V_In near the Al2O3/In0.5Ga0.5As(110) interface, 7.0 Å into the In0.5Ga0.5As from interface 2, the lower (110) face of In0.5Ga0.5As against Al2O3, at a site bonded to 4 As | DFT (r2SCAN) (remark: one site in one model; one charge is only metastable; the same calculation in HSE06 missed its lab check) | transition level above valence band of In0.5Ga0.5As (-2/-3): 0.40 eV